ZrF4 (β polymorph), (100) surface, ligand transfer F* + SiCl4 → Cl* + SiFCl3, which hands Cl to a top Zr atom (originally bonded to 6 F; already with 1 Cl in place of as many F), 1.54 nm² slab cell / ωB97M-V//r2SCAN+rVV10 (remark: r2SCAN+rVV10 missed its lab check on barriers) / activation barrier relative to the adsorbed state 0.88 eV / ΔE_TS (relative to the separated reactants) 0.30 eV / reverse barrier height referenced to the adsorbed products 0.83 eV / overall activation energy with desorption included, taken as the largest climb from any state to a later one 0.88 eV
bare Al(111), ordered monolayer of C6H6O (R-OH → RO* + ½ H2, R = phenyl), 3.63 molecules per nm², 1 per cell / rev-vdW-DF2 (remark: not checked against measurements) / Φ_bare 4.25 eV
the reaction Rh(acac)(cod)* → Rh(CH3C(O)CHC(CH2)O)(cod)* + H* on Rh(211) precovered with 1.1 acac per nm², 1.78 nm² cell, acac: acetylacetonate, cod: 1,5-cyclooctadiene / harmonic transition-state theory on RPBE//rev-vdW-DF2 (remark: may be too fast, as any rise to the separated fragments isn't counted; the reactant is unbound in this method, so this means little) / log₁₀ of the forward rate constant k_f (s⁻¹) at 200 °C 8.3 / log₁₀ of the forward rate constant k_f (s⁻¹) at 300 °C 9.1 / log₁₀ of the forward rate constant k_f (s⁻¹) at 400 °C 9.6
zinc-blende AlAs (F-43m), vanadium (V, which isn't a vacancy) on Al's site, net spin 2 μB at charge 0 and 3 μB at charge -1 / HSE (remark: from an extrapolated curve; such barriers missed their lab check, and real ones can be far lower) / classical barrier to electron trapping by the defect in charge state 0, from configuration-coordinate curves 0.08 eV / ΔE_b for hole capture, q = -1 (classical, from potential energy curves along the configuration coordinate) 2.47 eV
reactant complex of the gas-phase reaction Ru(C2H5)Cp(CO)2 + HOSiH2OSiH2OH → Ru(OSiH2OSiH2OH)Cp(CO)2 + C2H6, singlet; path: proton relay through the neighboring OH; second reactant: a molecular model of a pair of neighbouring silanols; surface modeled: silica / ωB97M-V//ωB97X-D3(BJ) (remark: not checked against measurements) / H − H(separated reactants) at 298 K -27.0 kJ/mol
ferroelectric orthorhombic hafnium oxide, Sr on the Hf site (SrHf), charge -1, spin 1/2, about C1 symmetry, nucleus: Hf with 7 O at 2.04 to 2.25 Å, 3.11 Å from the atom with the most spin / DD-PBE0 on HSE06 geometries (remark: this charge is never the stable one; the electron may be partly the host's own) / spin density integrated over the atom's Voronoi cell -0.004 electrons
ZrO2 (polar orthorhombic Pca2₁) doped with Sr on 6.25% of the cation sublattice and charge-balanced by vacancies on 3.12% of O sites, (001) thin film, in-plane biaxial strain +2%, one Zr30Sr2O62 quasirandom supercell, homogeneous ferroelectric switching along the Pbcm path in which O²⁻ penetrates the cation planes / r2SCAN+rVV10 / mean displacement of the anion sublattice relative to the cation sublattice 0.727 Å / average dynamical charge per anion along the switching path -2.05 e
β-Si3N4(0001) bearing 6.0 NH2 groups and 6.0 NH groups per nm², reaction N-H* + HfCl4 → N-HfCl3* + HCl (first ligand exchange), in-plane supercell area 1.50 nm² / transition-state theory on HSE06-D3(BJ)//r2SCAN+rVV10 (remark: r2SCAN+rVV10 missed its lab check on barriers; a higher saddle may lie on the way; a lower path may exist; the products lie above the transition state) / log k (base 10, s⁻¹) referenced to the adsorbed state, T = 100 °C 2.4 / log k (base 10, s⁻¹) referenced to the adsorbed state, T = 200 °C 4.6 / log k (base 10, s⁻¹) referenced to the adsorbed state, T = 300 °C 6.1 / log k (base 10, s⁻¹) referenced to the adsorbed state, T = 400 °C 7.1
individual Sc atom on a free-standing 1H-WS2 membrane with a hole of one W atom and the six S atoms bonded to it / HSE06+rVV10 on r2SCAN+rVV10 geometries (remark: the same calculation in r2SCAN+rVV10 missed its lab check; the empty opening is metastable) / E_bind at the most favourable binding site, free-atom reference, positive when bound 7.52 eV / ΔE_TS for atom permeation, referenced to the gas-phase atom -7.49 eV / relative energy of the deepest site (zero: adatom on pristine sheet) -6.09 eV / ΔE_TS for passing through the sheet (ref. adatom on pristine sheet) -6.06 eV
GaN(0001), with OH on three in four of the top Ga atoms and H2O on the rest, after replacing 5.7 OH per nm² by Cl, removal of one surface atom as GaCl3(g), 1.05 nm² cell / HSE06//r2SCAN+rVV10 (remark: not checked against measurements; a rebuilt layer, which a real surface needn't reach; an upper bound; the polar slab has an unscreened field; the starting surface has a lower form) / energy cost of removal at the easiest site found, with any ligands abstracted from the surface 5.32 eV
amorphous In-Ga-Zn oxide (In:Ga:Zn = 4:1:1), Zn atom (bonded to 4 O; 2.74 Å from the defect) at an O vacancy (charge +2; the missing O was bonded to 3 In and 1 Ga; nearest metals Ga at 2.3 Å, In at 2.6 Å, In at 2.6 Å, In at 2.6 Å and Zn at 2.7 Å) / r²SCAN (remark: not checked against measurements; a learned potential made the glass; without the cell's charged background, about 0.2 eV higher per unit of positive charge; with the core hole its sign may differ) / Zn 1s binding energy shift without final-state effects, relative to the Zn average in the defect-free film 0.28 eV / initial-state Zn 1s core-level binding energy shift relative to the same atom in the defect-free structure -0.13 eV
gaseous Cr(CO)4(PF3)⁺, doublet, cation of: tetracarbonyl(trifluorophosphine)chromium / ωB97X-D3(BJ) (remark: a ground state's spin is unsure) / vibrational zero-point energy 1.188 eV
silicon, pair made of substitutional Sn and a C interstitial defect (Sn_{Si}–C_{i}), μ_tot(q = +1) = 1 μB, μ_tot(q = 0) = 0 μB / r²SCAN / ΔQ in the one-dimensional configuration coordinate diagram (+1/0) 0.93 amu^½ Å / maximum atomic displacement between charge states +1 and 0 0.10 Å
amorphous In-Ga-Zn oxide (In:Ga:Zn = 3:1:1), O atom (bonded to 1 In, 1 Ga and 1 Zn; 3.50 Å from the defect) at an O vacancy holding one H (charge -1; as H on metal; the missing O was bonded to 2 In and 2 Zn; nearest metals Zn at 1.7 Å, Zn at 1.9 Å, In at 2.4 Å, Zn at 2.5 Å and Ga at 3.2 Å) / HSE06 on r2SCAN geometries (remark: such values missed their lab check; a learned potential made the glass; it may ionize in a larger cell; metals trap two of the electrons, and in HSE06 such forms are almost never as stable as charge +1; includes a lasting rearrangement of the glass) / ¹⁷O quadrupolar coupling constant C_Q 4.86 MHz
bare MgO(100), ordered monolayer of the alcohol C12H26O (R-OH → RO* + H*, R = dodecyl, H* on a surface anion), 3.79 molecules per nm², 1 per cell / rev-vdW-DF2 (remark: this kind of calculation missed its lab check; such tilts were far too large; protons moved, so the layer isn't quite the equation's product) / chain tilt angle from the surface normal 48 deg
amorphous In-Ga-O with In:Ga = 1:5, O atom (neighbours Ga at 1.88 Å (which has 4 O), Ga at 1.90 Å (4 O), Ga at 1.93 Å (4 O); 3.81 Å from the defect) at an O vacancy (charge +2; the missing O was bonded to 3 Ga; nearest metals Ga at 1.7 Å, Ga at 2.1 Å, Ga at 2.2 Å, Ga at 2.5 Å and Ga at 3.3 Å) / LAK on r2SCAN geometries (remark: such values missed their lab check; a learned potential made the glass) / ¹⁷O quadrupolar coupling constant C_Q 4.39 MHz / electric field gradient asymmetry parameter 0.34
amorphous Ga-Zn-O with Ga:Zn = 5:1, Ga atom (bonded to 4 O; 3.08 Å from the defect) at an O vacancy with one H 2.4 Å away (charge -1; as H on metal; the missing O was bonded to 3 Ga; the metals nearest to the vacant site are Ga at 1.5 Å, Ga at 1.7 Å, Ga at 2.1 Å, Ga at 3.1 Å and Zn at 3.4 Å) / HSE06 on r2SCAN geometries (remark: such values missed their lab check; a learned potential made the glass; metals trap two of the electrons) / ⁷¹Ga QCC (C_Q) 12.4 MHz
cubic yttrium oxide (Ia-3, no. 206), Ge on the Y site (GeY), Y site with 6 O ligands, mean bond length 2.28 Å, net spin moment 1 μB when the charge is 0 and 0 μB when it is -1 / HSE06 + one-dimensional multiphonon theory (remark: one charge is never the lowest (negative U); one vibration describes it poorly; such values missed their lab check badly, and real capture can be far faster) / electron trapping cross-section at 300 K, direct multiphonon mechanism, trap charge 0 before capture 4.3e-18 cm² / electron trapping cross-section at 150 K, direct multiphonon mechanism, trap charge 0 before capture 2.8e-18 cm² / electron trapping cross-section at 450 K, direct multiphonon mechanism, trap charge 0 before capture 9.1e-18 cm² / C_n (300 K, direct multiphonon capture, defect charge q = 0 before capture) 7e-11 cm³/s / local Arrhenius activation energy of the electron-capture cross-section σ_n at about 300 K, trap charge 0 before capture 0.04 eV
attack of HF(aq) that breaks the Si–N bond of Si(OH)3-NHSiH3 (a cluster representing silicon nitride), 1 explicit waters beyond the reactants, c(etchant) = 1 mol/L, associative / PBE0-D3(BJ)/SMD//B3LYP-D4 (remark: this method missed its lab check) / free energy of the pre-reaction complex with respect to the isolated reactants at 25 °C 19.0 kJ/mol / Gibbs free energy of the first transition state (Si-F bond formation) relative to the separated reactants at 25 °C 63.7 kJ/mol / Gibbs free energy change for forming the intermediate adduct from the separated reactants at 25 °C -12.3 kJ/mol / relative free energy of TS2 at 25 °C (Si-N cleavage, separated reactants taken as zero) -5.9 kJ/mol / product-complex free energy at 25 °C, referenced to the free reactants -38.3 kJ/mol
indium phosphide, P-on-In antisite (PIn), charge 0, C3v symmetry, local vibrational mode: the 6th highest of 6, in a phonon gap / r²SCAN (remark: its lab check passed, but had no case like this) / ν_harm 211 1/cm
reaction SiHCl3* → SiHCl2* + Cl* on Si-terminated C54-TiSi2(111) precovered with 3.9 (Cp) per nm², slab cell with a surface area of 1.82 nm² / rev-vdW-DF2 (remark: the layer has a lower arrangement that the search missed) / silicon-chlorine distance in the activated complex (bond being broken) 2.31 Å / imaginary frequency of the transition state (magnitude, rigid slab) 185 1/cm / net charge on the adsorbate at the saddle point (Bader partitioning) -0.37 e / ΔE_ZPE‡ for the forward reaction -0.04 eV
a-SiO2 surface at a coverage of 4.1 OH/nm², those unreacted O-H bonds that were held in place (4 per cell) around the step O-H* + SiMe3Cl → O-SiMe2Cl* + CH4, 1.5 nm² per periodic cell / finite-field PBEsol (remark: not checked against measurements; one small patch, and a learned potential made the glass; each bond is taken as a local mode) / total infrared stretching intensity before the reaction step, polarised perpendicular to the surface 33 km/mol
sapphire (alumina), Ta interstitial defect (Ta_{i}), μ_tot(q = +2) = 1 μB, μ_tot(q = +1) = 2 μB / r²SCAN (remark: one charge is never the lowest (negative U); such values missed their lab check) / relaxation energy in charge state +2, from the equilibrium geometry of charge state +1 1.09 eV / S (q = +2, from the q = +1 geometry) 12 / effective phonon energy ħΩ in charge state +2, along the +2/+1 configuration coordinate 82 meV / relaxation energy in charge state +1, from the equilibrium geometry of charge state +2 1.09 eV / S (q = +1, from the q = +2 geometry) 12 / effective phonon energy ħΩ in charge state +1, along the +2/+1 configuration coordinate 81 meV
SiMe3(NMe2) adsorbed on bare tetragonal W2N(001), of the β-Mo2N type, non-dissociative adsorption, θ = 0.68 nm⁻² / r2SCAN+rVV10 (remark: the surface is metastable, as it has a lower form; at best metastable, as a reacted form is lower in r2SCAN+rVV10) / shortest bond from adsorbate N to surface W 2.36 Å / maximum change in Si–N bond length upon adsorption 0.085 Å / maximum change in C–N bond length upon adsorption 0.037 Å / maximum change in C–H bond length upon adsorption 0.017 Å
gas-phase dissociative ionization e⁻ + Sc(NH2)(OiPr)2 → Sc(OiPr)2 + NH2⁺ + 2 e⁻ / B2GP-PLYP-D3(BJ)//ωB97X-D3(BJ) (remark: not checked against measurements) / thermochemical threshold E_th(0 K) 15.30 eV
O vacancy with added NH near the interface of SiO2 on relaxed Si0.25Ge0.75(001), 0.0 angstroms inside the SiO2 (amorphous) from interface 1 / r²SCAN (remark: one site in one model; a metastable level in HSE06; the passivant doesn't stay bonded at the defect; its rebonding leaves an atom further out short of a bond; the same calculation in HSE06 missed its lab check) / -1/-2 CTL relative to the Si0.25Ge0.75 VBM 0.23 eV
added Rh atom in a-Na2Si2O5, q = 0, average of the lowest-energy sites of the cells / HSE06 on r2SCAN geometries (remark: not checked against measurements; a learned potential made the glass) / E_sol (ref. free Rh atom) -1.61 eV
titanium diboride (P6/mmm, no. 191), Ir on the Ti site (IrTi) / RPBE on r2SCAN geometries (remark: not checked against measurements; may not be converged with the cell's size) / defect formation energy of dissolved Ir, chemical potentials fixed by bulk Ir and bulk Ti 4.90 eV
clean Cu(100), C atom (bonded to 3 H and C; one of 2 alike) of intact adsorbed acetylacetone (enol), 0.99 nm⁻² coverage / PBEsol ΔSCF on r2SCAN+rVV10 geometries (remark: its lab check passed, but had no case like this) / C 1s core-level binding energy (CLBE, Fermi-level reference, aligned to one measured peak) 284.62 eV
reaction Pt(MeCp)(CH3)3* + H* → Pt(CH3)3* + MeCpH* on Pt(111), MeCpH: 1-methylcyclopentadiene / harmonic transition-state theory on optB88-vdW//rev-vdW-DF2 (remark: the same calculation in rev-vdW-DF2 missed its lab check on barriers; only an estimate, as no saddle converged) / log10 of the forward rate constant in s⁻¹ at 200 °C, per site at unit coverages 5.3 / log10 of the forward rate constant in s⁻¹ at 300 °C, per site at unit coverages 6.7 / log10 of the forward rate constant in s⁻¹ at 400 °C, per site at unit coverages 7.7 / log10 k_b (s⁻¹ per site, unit coverages) at 300 °C -10.2
cubic lanthanum oxide (Ia-3, no. 206), In on the La site (InLa), at the 8a Wyckoff position with 6 O nearest neighbours, average distance 2.45 Å / HSE (remark: the carriers may be the host's own; a charge may not be stable) / maximum stable charge state, q_max 2 e
a-InGaZnO (In:Ga:Zn = 1:1:2), Zn atom (bonded to 4 O; 2.96 Å from the defect) at an O vacancy with one H 4.3 Å away (charge -1; as H on metal; the missing O was bonded to 2 In and 2 Zn; the metals nearest to the vacant site are In at 1.7 Å, Zn at 1.9 Å, Zn at 2.0 Å, Zn at 2.6 Å and Zn at 3.3 Å) / HSE06 on r2SCAN geometries (remark: such values missed their lab check; a learned potential made the glass; it may ionize in a larger cell; metals trap two of the electrons, and in HSE06 such forms are almost never as stable as charge +1; includes a lasting rearrangement of the glass) / ⁶⁷Zn quadrupolar coupling constant C_Q 20.1 MHz